DFT results

GeSi8C3 (space group Cm)
functional: PET-MAD-S 1.6 (machine-learned potential)
formation enthalpy: 0.4 eV/atom

Ge5As3 (space group P4/mmm), P4/mmm order with 58% unlike pairs
functional: PET-OMAD-S (machine-learned potential)
formation enthalpy: 0.1 eV/atom

Ti4S5Se3 (space group P3m1, No. 156), P3m1-type order, 15% pairs of dissimilar atoms
functional: rev-vdW-DF2
remark: doubtful: it includes the strain energy of another functional's geometry
formation enthalpy: -1.2 eV/atom

Sr2BiNbO6 (space group Pmm2)
functional: PBEsol
formation enthalpy: -2.4 eV/atom

Pt6InAs (space group P4/mmm)
functional: PET-MAD-S 1.6 (machine-learned potential)
formation enthalpy: -0.2 eV/atom

MoRuPt4Si6 (space group Pm, No. 6)
functional: PET-OMat-S (machine-learned potential)
formation enthalpy: -0.6 eV/atom

Ti4V4CN7 (space group Amm2, No. 38)
functional: PBEsol
formation enthalpy: -1.4 eV/atom

In2GaAlSb4 (space group Pm, No. 6)
functional: PBE+D3
remark: doubtful: it includes the strain energy of another functional's geometry
formation enthalpy: -0.3 eV/atom

V9Ni2P4 (space group P4/mbm)
functional: PBE
formation enthalpy: -0.6 eV/atom

Lu2ScAlO6 (space group R3, No. 146)
functional: PBEsol
formation enthalpy: -3.4 eV/atom

TiPtPd2Si4 (space group Pm, No. 6)
functional: PBE
formation enthalpy: -0.5 eV/atom

GdCo2Ge2 (space group I4/mmm)
functional: PBEsol
formation enthalpy: -0.7 eV/atom

Cs2CuSbBr6 (space group P4/mmm)
functional: PBEsol
formation enthalpy: -1.1 eV/atom

InS (indium monosulfide) (space group C2/m, No. 12)
functional: PBE+D3(BJ)
formation enthalpy: -0.6 eV/atom
measured: InS (Pnnm): formation enthalpy = -33.6 kcal/mol (298 K, combustion calorimetry)

Ge2ZrHfO6 (space group Pmm2, No. 25)
functional: MACE-MPA-0 (machine-learned potential)
formation enthalpy: -2.4 eV/atom

Au3Ag2Cu7 (space group P-4m2)
functional: PBEsol
formation enthalpy: 0.0 eV/atom

SiC (space group P-6m2)
functional: PBE
formation enthalpy: 1.0 eV/atom
measured: SiC (phase not stated): formation enthalpy = -65.3 kJ/mol (298 K, marked uncertain)

In5P4As (space group I-4, No. 82)
functional: PBE
formation enthalpy: -0.3 eV/atom

rutile SnO2 (space group P42/mnm)
functional: LAK
remark: doubtful: it includes the strain energy of another functional's geometry
formation enthalpy: -2.0 eV/atom
measured: formation enthalpy = -580.7 kJ/mol (tetragonal, 298 K)

BiSbTe3 (space group R3m, No. 160)
functional: MACE-MPA-0+D3(BJ) (machine-learned potential)
formation enthalpy: -0.2 eV/atom

Nb3CP2 (space group P-3m1)
functional: MACE-MPA-0 (machine-learned potential)
formation enthalpy: -0.6 eV/atom

A15 Nb3Ga (space group Pm-3n)
functional: PBE
remark: doubtful: it includes the strain energy of another functional's geometry
formation enthalpy: -0.2 eV/atom

TiSi (titanium monosilicide) (space group Cmmm, No. 65)
functional: PBE
formation enthalpy: -0.5 eV/atom
measured: TiSi (Pnma): formation enthalpy = -159 kJ/mol

ilmenite-type sodium niobate
functional: PBEsol
formation enthalpy: -2.6 eV/atom
measured: NaNbO3 (rhombic, Pbcm): formation enthalpy = -1325 kJ/mol (298 K)